At the GFN1-xTB (tight binding) level, alpha-titanium in P6₃/mmc (-1.6% axial strain in the [11̄00] direction) shows an energy relative to the unstrained cell of 2.069 meV/atom and a uniaxial stress, positive in tension of -2.751 GPa. According to DFT-PBEsol, trigonal Ga₂In₂PAs₃ in P3m1 (+3.6% axial strain in the [0001] direction) has an energy relative to the unstrained cell of 11.71 meV/atom and a uniaxial stress, positive in tension of 4.192 GPa. According to BKS (force field), moganite (silica) in C2/c ((100)-plane biaxial strain: -1.5%) (remark: doubtful) has an energy relative to the unstrained cell of 2.451 meV/atom and a mean in-plane stress, positive in tension of -1.941 GPa. According to DFT (r2SCAN), monoclinic GaLaSe₂ in P2₁ ((001)-plane biaxial strain: +2%) has an energy relative to the unstrained cell of 7.371 meV/atom and a mean in-plane stress, positive in tension of 2.266 GPa. At the r2SCAN+D3(BJ) level, chalcopyrite magnesium germanium phosphide (+1.6% axial strain in the [001] direction) shows an energy relative to the unstrained cell of 0.772 meV/atom and a uniaxial stress, positive in tension of 0.731 GPa. At the DFT-PBEsol level, monoclinic GaAlSc₂N₄ in C2/m (+2.4% (001) biaxial strain, out-of-plane dimension fixed) shows an energy relative to the unstrained cell of 17.85 meV/atom and a mean in-plane stress, positive in tension of 11.20 GPa. At the PET-OMat-S (machine-learned potential) level, orthorhombic K₂Rb₂SeS in Pmn2₁ ((010)-plane biaxial strain: -1%) shows an energy relative to the unstrained cell of 0.754 meV/atom and a mean in-plane stress, positive in tension of -0.353 GPa. At the DFT (r2SCAN) level, cubic TaRbF₃ in Pm3̄m ((001)-plane biaxial strain: -1.5%) (remark: doubtful) shows an energy relative to the unstrained cell of 2.083 meV/atom. At the r2SCAN+D3(BJ) level, trigonal Ga₃InTe₃S in P3m1 (+2% (0001) biaxial strain, out-of-plane dimension fixed) shows an energy relative to the unstrained cell of 7.154 meV/atom and a mean in-plane stress, positive in tension of 1.859 GPa. At the MACE-MPA-0 (machine-learned potential) level, Cu3Au-type Pt₃Mn ((111)-plane biaxial strain: +1%) shows an energy relative to the unstrained cell of 3.709 meV/atom and a mean in-plane stress, positive in tension of 3.784 GPa. At the DFT (r2SCAN) level, SnSiO4 in I-4 (-1.2% uniaxial strain along [100]) shows an energy relative to the unstrained cell of 0.523 meV/atom and a uniaxial stress, positive in tension of -0.416 GPa. According to EAM (force field), NiPt in R-3m (+2.25% biaxial strain in the (10-10) plane, other dimensions held) has an energy relative to the unstrained cell of 17.73 meV/atom and a mean in-plane stress, positive in tension of 9.514 GPa. According to BLYP, SrZnC2O6 in R-3 (-0.75% biaxial strain in the (10-10) plane) has an energy relative to the unstrained cell of -0.589 meV/atom and a mean in-plane stress, positive in tension of -0.798 GPa. According to PET-MAD-S 1.6 (machine-learned potential), cubic trivanadium silicide (-2% axial strain in the [110] direction) has an energy relative to the unstrained cell of 3.614 meV/atom and a uniaxial stress, positive in tension of -4.472 GPa. According to PET-OMat-S (machine-learned potential), rhombohedral CaSrBr₂ in R3̄m (ε = +3% along [11̄00], all other strain components zero) has an energy relative to the unstrained cell of 2.088 meV/atom and a uniaxial stress, positive in tension of 0.534 GPa. According to N12, cuprite cuprous oxide (ε = +2.25% along [111], all other strain components zero) has an energy relative to the unstrained cell of 1.933 meV/atom and a uniaxial stress, positive in tension of 2.642 GPa. According to DFT (r2SCAN), rhombohedral antimony in R3̄m ((112̄0)-plane biaxial strain: -1%) has an energy relative to the unstrained cell of 1.458 meV/atom and a mean in-plane stress, positive in tension of -0.754 GPa. According to DFT-PBEsol, rhombohedral Al₃GaZn₂O₈ in R3̄m ((0001)-plane biaxial strain: +2.4%) has an energy relative to the unstrained cell of 13.56 meV/atom and a mean in-plane stress, positive in tension of 9.047 GPa. At the rVV10 level, tungstenite (tungsten disulfide) in P6₃/mmc (shear strain of +6.75% between the [0001] and [11̄00] directions) shows an energy relative to the unstrained cell of 3.104 meV/atom and a shear stress of 0.452 GPa. At the DFT-PBEsol level, AgMg2GaO4 in I-42m (+1.12% shear strain between [001] and [100]) shows an energy relative to the unstrained cell of 0.246 meV/atom and a shear stress of 0.559 GPa. According to SevenNet-0 (machine-learned potential), tetragonal Mo₅V₃ in P4/mmm ((001)-plane biaxial strain: -1%) has an energy relative to the unstrained cell of 2.287 meV/atom and a mean in-plane stress, positive in tension of -2.473 GPa. At the DFT (LDA) level, tetragonal Ga₃InP₂Sb₂ in P4̄m2 ((001)-plane biaxial strain: -1%) shows an energy relative to the unstrained cell of 1.632 meV/atom and a mean in-plane stress, positive in tension of -1.050 GPa. At the DFT-PBEsol level, MgCd2Zn4O7 in Cm (+1% biaxial strain in the (001) plane) shows an energy relative to the unstrained cell of 1.482 meV/atom and a mean in-plane stress, positive in tension of 2.200 GPa. At the DFT (LDA) level, tetragonal ZnSr₂Te₂F₂ in P4̄m2 ((100)-plane biaxial strain: +3.6%) shows an energy relative to the unstrained cell of 18.84 meV/atom and a mean in-plane stress, positive in tension of 3.531 GPa. At the GAM level, rhombohedral Cd₃MgSeTe₃ in R3m (shear strain of +3.6% between the [112̄0] and [0001] directions) shows an energy relative to the unstrained cell of 1.709 meV/atom and a shear stress of 0.419 GPa. According to BEEF-vdW, MgZn2O3 in P3m1 (+2% biaxial strain in the (0001) plane) has an energy relative to the unstrained cell of 6.823 meV/atom and a mean in-plane stress, positive in tension of 4.626 GPa. At the AM05 level, hexagonal CuAl in P6/mmm (+2.4% axial strain in the [11̄00] direction) (remark: doubtful) shows an energy relative to the unstrained cell of 3.257 meV/atom. At the r2SCAN+rVV10 level, anti-ReO3 copper nitride (-1.5% axial strain in the [111] direction) shows an energy relative to the unstrained cell of 0.523 meV/atom and a uniaxial stress, positive in tension of -0.819 GPa. According to PET-OMat-S (machine-learned potential), TiZnBi in I4/mmm (+5.4% shear strain between [110] and [001]) has an energy relative to the unstrained cell of 5.713 meV/atom and a shear stress of 1.726 GPa. At the LDA+SOC level, zinc blende indium phosphide in F4̄3m ((110)-plane biaxial strain: +1%) shows an energy relative to the unstrained cell of 2.111 meV/atom and a mean in-plane stress, positive in tension of 1.355 GPa. According to PET-OMat-S (machine-learned potential), monoclinic Ga₂InY₃La₃Ge₃ in C2 ((001)-plane biaxial strain: -1.5%) has an energy relative to the unstrained cell of 4.830 meV/atom and a mean in-plane stress, positive in tension of -2.028 GPa. At the rVV10 level, 1T-PtS2 in P-3m1 (-1.5% biaxial strain in the (10-10) plane) shows an energy relative to the unstrained cell of 3.137 meV/atom and a mean in-plane stress, positive in tension of -1.799 GPa.